Compound, Symmetry, System, Method, Remark, Top optical phonon [cm-1]
PdNi5, Cmmm, -, DFT (r2SCAN), without LO-TO splitting, 281
sodium selenide, Fdd2, -, PET-OMat-S (machine-learned potential), without LO-TO splitting, 209
NaLi3B2F10, C2/m, +0.5% biaxial strain in the (001) plane, hybrid DFT (HSE06), without LO-TO splitting, 1111
HfRuI6, P-31m, -, HSE06+D3, without LO-TO splitting, 208
RbLiWO4, I-4, "uniaxial strain ∥ [001]: -3.6%, transverse dimensions constant", DFT (LDA), without LO-TO splitting, 960
Co2In2Ge, P-3m1, -, DFT (PBEsol), without LO-TO splitting, 239
scandium disilicide, P6/mmm, constrained to the YSi2 lattice, hybrid DFT (HSE06), without LO-TO splitting, 396
Li3TaSSe3, R3m, -, MACE-MPA-0+D3(BJ) (machine-learned potential), without LO-TO splitting, 431
AgInTe2O8, C2/m, -, PET-MAD-S 1.6 (machine-learned potential), doubtful: it relaxed to a cell whose proportions differ from the given one's by over 8%; without LO-TO splitting, 825
GaScInN3, Imm2, -, PET-OMat-S+D3(BJ) (machine-learned potential), without LO-TO splitting, 570
Hf2AlC, R-3m, -, DFT (r2SCAN), without LO-TO splitting, 600
In3Al4P7, R3m, -, PET-OMat-S (machine-learned potential), without LO-TO splitting, 450
Cd2ZnTe3, P3m1, -, DFT (PBEsol), without LO-TO splitting, 180
PtRhCuAl3, Pmm2, -, DFT (PBEsol), without LO-TO splitting, 364
Cu4Pt, C2/m, -, SevenNet-l3i5 (machine-learned potential), without LO-TO splitting, 218
ordered Zn0.25Hg0.75S, Amm2, -, DFT (PBEsol), without LO-TO splitting, 301